1. C6H18N8O6S2 (P-1, #2): HSEsol calculated smallest direct gap 4.254 eV